Simulation summary

CaPd4P2 (space group P42/mnm), (001) surface, 5.5 Å film / DFT-HSE06 / work function 4.0 eV
TiV5 (space group Cmmm, no. 65), (100) slab, film 8.6 angstroms in thickness / DFT (LDA) / work function 4.4 eV